DFT results

| compound | symmetry | case | functional | remark | isotropic HFCC for ¹³C [MHz] | b(¹³C) (where A∥ = a + 2b) [MHz] | integrated spin magnetization in the atom's Voronoi volume [electrons] |
|---|---|---|---|---|---|---|---|
| diamond (C) | - | boron–beryllium complex (BC–BeC), charge 0, spin 1/2, about Cs symmetry, nucleus: C with 4 C at 1.53 to 1.55 Å, 2.41 Å from the atom with the most spin, mean of 2 alike | DD-PBE0 on HSE06 geometries | probably depends on the cell's size | 10.3 | 4.53 | 0.030 |
| 4H-SiC | P63mc | Si on C's site next to vanadium (V, which isn't a vacancy) on Si's site, 4H polytype, charge 0, spin 1/2, on the quasi-cubic site of C and the quasi-cubic site of Si, about C1 symmetry, nucleus: C with 3 Si at 1.85 to 1.86 Å and 1 V at 1.97 Å, 1.97 Å from the atom with the most spin | DD-PBE0 on HSE06 geometries | - | -12.6 | 2.45 | 0.008 |